DFT (LDA) gives orthorhombic Hf₂TeSO₁₀ (space group #26) (remark: doubtful: it includes the strain energy of another functional's geometry) a ΔH_mix relative to HfSO₅ (Pnma) and HfTeO₅ (Pnma) of 37.57 meV per atom.